DFT results

orthorhombic CaSn4 (space group Cmcm) | DFT (r2SCAN) | field gradient Vzz (Ca): 0.42 ×10²¹ V/m² | field gradient's asymmetry (Ca): 0.90 | quadrupole coupling size (Ca): 0.418 MHz | highest NQR line (Ca): 0.082 MHz
orthorhombic Rb3FeBr5 (space group Ibam) | r2SCAN+U+rVV10 shifted to the HSE06 gap | refractive index at long wavelengths: 1.72 | electronic permittivity: 2.95 | refractive index at 589 nm: 1.75 | birefringence at long wavelengths: 0.015 | birefringence at 589 nm: 0.019 | Abbe number: 31
monoclinic Bi3O4F (space group C2/c) | DFT (r2SCAN) | energy above hull: 31 meV/atom | cohesive energy: 3.89 eV/atom | density: 8.38 g/cm³ | formation energy with spin-orbit coupling: -1.337 eV/atom
orthorhombic K2AgCdCl5 (space group Cmc2_1) | r2SCAN+rVV10 | hole mass (along c): 2.4 m_e | hole mass (along a): 2.8 m_e
monoclinic K3DyY2O6 (space group C2/m) | DFT (r2SCAN) | hole mass (along a): 1.7 m_e | hole mass (along b): 1.8 m_e | hole mass (normal to the ab plane): 7.0 m_e
hexagonal Sc2Ru3Al (space group P6_3/mmc) | DFT (r2SCAN) | nearest neighbours (Ru–Ru): 2.56 Å | nearest neighbours (Ru–Al): 2.57 Å | nearest neighbours (Sc–Ru): 2.97 Å
ZnCoF5 (space group P-1) | r2SCAN+U | calculated least direct gap: 1.95 eV
orthorhombic Mg(IO3)Cl (space group Cmce) | r2SCAN+rVV10 | calculated least direct gap: 3.61 eV | calculated band gap with spin-orbit coupling: 3.51 eV
CsHgNiF6 (space group Imma) | r2SCAN+U | electron effective mass: 3.30 electron masses
monoclinic LaSc3S6 (space group P2_1/m) | DFT (r2SCAN) | mean Bader charge (La): 1.90 e | mean Bader charge (Sc): 1.89 e | mean Bader charge (S): -1.26 e
hexagonal plutonium disilicide (space group P6/mmm) | DFT (r2SCAN) | mean Bader basin volume (Pu): 20.4 Å³ | mean Bader basin volume (Si): 17.9 Å³
orthorhombic ZrPt (space group Pnma) | DFT (r2SCAN) | colour CIELAB (L*): 76 | colour CIELAB (a*): -1 | colour CIELAB (b*): 6 | colour CIELAB (C*): 6
monoclinic C10H8N2O4 (space group C2/c) | r2SCAN+rVV10 shifted to the HSE06 gap | onset of direct absorption at 1 per μm: 3.70 eV | calculated onset above band gap: 0.03 eV | onset of direct absorption at 10 per μm: 3.70 eV | direct absorption at 589 nm: 0.00 per μm | efficiency of an ideal solar cell 0.5 μm thick by direct absorption: 0.6 %
triclinic La3PtAg (space group P-1) | DFT (r2SCAN) | resistivity times mean free path along worst axis: 31.2 ×10⁻¹⁶ Ω m²
monoclinic Y6SnP2S3 (space group C2/m) | DFT (r2SCAN) | elastic constant (C44): 79.9 GPa | elastic constant (C55): 45.6 GPa | elastic constant (C66): 43.6 GPa | elastic constant (C15): 16.1 GPa | elastic constant (C25): -7.9 GPa | elastic constant (C35): -7.1 GPa
cubic Sr3Pd6Ga2 (space group Im-3m) | DFT (r2SCAN) | permittivity at 633 nm (ε1): -5.5 | permittivity at 633 nm (ε2): 13